Calculated properties

HSE06 gives a pair made of sulfur replacing oxygen and sulfur replacing oxygen in B4 ZnO (charge +1, spin 1/2, about Cs symmetry, nucleus: Zn with 3 O at 1.94 to 1.95 Å and 1 S at 2.29 Å, 2.29 Å from the atom with the most spin, mean of 2 alike) (remark: this charge is never the stable one; the isotropic part lacks core polarization) an isotropic ⁶⁷Zn hyperfine coupling a of -5.89 MHz and an axial ⁶⁷Zn hyperfine coupling b (A∥ = a + 2b) of -0.52 MHz.